(110) In₂AsSb surface [Pmc2₁], thickness t = 15.4 Å | r²SCAN+SOC (remark: doubtful: it includes the strain energy of another functional's geometry) | surface energy γ: 0.4 J/m2
CaTlI₃, cadmium on the thallium site in a sheet, on 1 of 6 sublattice sites | r2SCAN | substitution energy: 1.4 eV
(112̄0) Y₂TeSe surface [P6₃/mmc], thickness t = 4.1 Å | r2SCAN | vacuum work function: 3.6 eV
Y₅Ge₃ [Fmmm], zinc on the germanium site (9-fold site), on 1 of 12 sublattice sites | HSE06 | density of states within about 0.4 eV of the Fermi energy: 0.673 states/eV per atom
(100) In₄AlAs₅ surface [I4̄], thickness t = 9.5 Å | r²SCAN+rVV10 | surface energy γ: 1.0 J/m2
GaAl₃PSb₃ [R3m] | HSE06 (remark: doubtful) | computed band gap: 0.2 eV
Zr₃Ta₅C₈ [C2/m], neutral carbon-site vacancy (site 3 of 4), 48-atom supercell, referenced to the pure elements | PET-MAD-S 1.6 (machine-learned potential) | defect formation enthalpy ΔHf: 1.0 eV
(100) TaCo₄Ga₃ surface [I4/mmm], thickness t = 8.2 Å | PBEsol | surface energy γ: 1.9 J/m2
Ag₃Al₅ [P4mm], neutral aluminum-site vacancy (site 1 of 5), 32 atoms per supercell | r2SCAN | density of states within about 0.4 eV of the Fermi energy: 0.278 states/eV per atom
C₂N₂H₅Cl [Cmc2₁], atomically thin sheet, number of layers: 2 | GW (G0W0@r²SCAN) (remark: doubtful: the result may have an error that comes from the set-up or the analysis) | computed lowest direct bandgap: 9.021 eV
CsCuCdSe₂ [Cmme], bismuth on the selenium site, on 1 of 12 sublattice sites | HSE06 | computed largest energy gap near the Fermi level: 1.609 eV | computed energy gap between occupied and unoccupied states: 0.000 eV
In₂Al₃P₂As₃ [C2] | PET-OMAD-S (machine-learned potential) (remark: without LO-TO splitting) | highest-frequency Γ mode without LO–TO splitting: 414 1/cm